Ti4AlSiN2 (space group P-6m2, no. 187) was studied in DFT-LDA (remark: doubtful: it includes the strain energy of another functional's geometry), where its formation energy per atom equals -1.58 eV/atom.
Within WC, HgInAlTe4 (space group I-4, no. 82) (remark: doubtful: it includes the strain energy of another functional's geometry) is found to have a formation energy per atom of -0.30 eV/atom.
Within r2SCAN+D3(BJ)-ATM, BaGeTeO6 (space group P-6c2) is found to have a formation energy per atom of -2.00 eV/atom.
Within DFT (PBEsol), Ba2MgSe2I2 (space group I4/mmm, no. 139) is found to have a formation energy per atom of -1.82 eV/atom.